Computed values

r2SCAN gives MgMn2Pd9 (P4/mmm) a shear modulus of 51.1 GPa, a Young's modulus of elasticity of 138 GPa, a Poisson's coefficient ν of 0.35, a theoretical density of 10.1 g/cm³, a bulk modulus B of 154 GPa and an A^U of 1.4.